DFT results

SrNi$_2$Ge$_2$ (I4/mmm); PBEsol (remark: doubtful: it includes the strain energy of another functional's geometry); formation energy from the elements: -0.54 eV/atom
TaNb$_2$N$_3$ (P$\bar{6}$m2); r2SCAN; formation energy from the elements: -1.34 eV/atom
CaSeO3 (Pnma); r2SCAN (remark: doubtful: it includes the strain energy of another functional's geometry); formation energy from the elements: -2.04 eV/atom
hafnium silicate (P6$_3$mc); PBE; formation energy from the elements: -2.97 eV/atom; vs experiment: HfSiO4 (hafnon (zircon structure), I41/amd): formation enthalpy = -2050.6 kJ/mol (298 K, drop solution calorimetry)
Ag$_2$Co$_2$AlGaO$_6$ (Pmm2); PBE (remark: not the ground state); formation energy from the elements: -1.08 eV/atom
thortveitite-type Mg2As2O7 (C2/m); PBE; formation energy from the elements: -1.79 eV/atom
ScGa$_3$O$_6$ (R3); PBEsol; formation energy from the elements: -2.35 eV/atom
ordered W$_{0.5}$Mo$_{0.5}$O$_2$ (Cmmm); revPBE (remark: doubtful: it includes the strain energy of another functional's geometry); formation energy from the elements: -1.70 eV/atom